Calculated properties

Compound	Space group	Method	Result	measured
MgBaF4	Cmc21	LAK	formation energy -4.12 eV per atom	-
ferroelectric LiTaO3	R3c	GGA-PBE	lattice constant a 5.192 Å; lattice constant c 13.922 Å	a = 5.154, c = 13.784 Å (rhombohedral R3c)